When Bi₂AlSe₄ (R3̄m) is calculated with DFT-HSE06 (remark: doubtful: it includes the strain energy of another functional's geometry), the formation energy per atom is -0.39 eV per atom. When weberite-type NbLa₃O₇ (Pnma) is calculated with mBEEF (remark: doubtful: it includes the strain energy of another functional's geometry), the formation energy per atom is -3.64 eV per atom. We ran DFT-PBEsol on PbCo₂Mg₂ (P4/mbm) and found that its formation energy per atom is 0.16 eV per atom. We ran DFT (LDA) on CuAg₄Ba₂Ge₃ (P4̄m2) (remark: doubtful: it includes the strain energy of another functional's geometry) and found that its formation energy per atom is -0.26 eV per atom. We ran PET-OMAD-S (machine-learned potential) on In₃ZnRh₂Y₃ (P6̄2m) and found that its formation energy per atom is -0.69 eV per atom. When Mg3CoAu2 (P4/mmm) is calculated with DFT-PBEsol, the formation energy per atom is -0.30 eV per atom. When C₁₀H₃₄N₄Na₂O₂₂P₄ (P1̄) is calculated with r2SCAN+D3(BJ), the formation energy per atom is -1.00 eV per atom. When TaScN₂O (P4mm) is calculated with RPA@r2SCAN, the formation energy per atom is -1.79 eV per atom. When NaAg3ZrSe2S2 (Cmm2) is calculated with DFT-PBEsol, the formation energy per atom is -0.73 eV per atom. We ran DFT (LDA) on Cu₃MoTe₄ (P4̄3m) (remark: doubtful: it includes the strain energy of another functional's geometry) and found that its formation energy per atom is -0.05 eV per atom. We ran PET-OMat-S (machine-learned potential) on ordered In₀.₈₇₅Al₀.₁₂₅Sb (Amm2) and found that its formation energy per atom is -0.11 eV per atom. When Al₈Ni₂Pt₃AgIr₂ (Amm2) is calculated with optB88-vdW (remark: doubtful: it includes the strain energy of another functional's geometry), the formation energy per atom is -0.70 eV per atom. When Ga₂CuS₄ (P3̄m1) is calculated with DFT-HSE06 (remark: doubtful: it includes the strain energy of another functional's geometry), the formation energy per atom is -0.53 eV per atom. When Ni₅Co (C2/m) is calculated with DFT-PBEsol, the formation energy per atom is 0.00 eV per atom. When Au2Ga2C3 (R3m) is calculated with DFT-r2SCAN, the formation energy per atom is 1.06 eV per atom. We ran PET-OMat-S (machine-learned potential) on Tl3MnCl5 (I4/mcm) and found that its formation energy per atom is -1.22 eV per atom. When MnTi₄ (I4/m) is calculated with r2SCAN+rVV10, the formation energy per atom is -0.07 eV per atom. When AlNi₂Cr (Fm3̄m) is calculated with DFT-HSE06 (remark: doubtful: it includes the strain energy of another functional's geometry), the formation energy per atom is -0.41 eV per atom. We ran DFT-PBEsol on ZnAu₂IrSc₄ (R3̄m) and found that its formation energy per atom is -0.76 eV per atom. When InNbTaC (P3̄m1) is calculated with OFR2, the formation energy per atom is -0.50 eV per atom. We ran DFT (LDA) on ScFeBi₂O₆ (P4/mmm) (remark: doubtful: it includes the strain energy of another functional's geometry) and found that its formation energy per atom is -2.02 eV per atom. When FeW₄MoTa₆ (Imm2) is calculated with SevenNet-l3i5 (machine-learned potential), the formation energy per atom is -0.15 eV per atom. We ran MACE-MPA-0 (machine-learned potential) on ordered Cu₂HgSn₀.₅Ge₀.₅Se₄ (Amm2) and found that its formation energy per atom is -0.27 eV per atom. When Pb3GeHg2Te6 (Cmmm) is calculated with DFT-PBEsol, the formation energy per atom is -0.18 eV per atom.